First-principles data

MnZn3Te4 (P-42m), Bi substituting for Te, 1 in 16
functional: PBEsol+DMFT
largest screened d-shell local moment in the paramagnetic phase: 4.766 Bohr magnetons
largest unscreened (instantaneous) d-shell local moment: 4.792 Bohr magnetons

Ba3LiO9Ru2 (No. 164), neutral Ba monovacancy (site 1 of 2), 30-atom supercell
functional: PBEsol+DMFT
largest screened d-shell local moment in the paramagnetic phase: 1.217 Bohr magnetons
largest unscreened (instantaneous) d-shell local moment: 2.005 Bohr magnetons